Formula; Symmetry; Functional; Width of hyperbolic range [eV]; Mean interband ε2 from 800 to 2500 nm
Sn4AsTe2Se; P2/m; r2SCAN+rVV10; 0.00; 26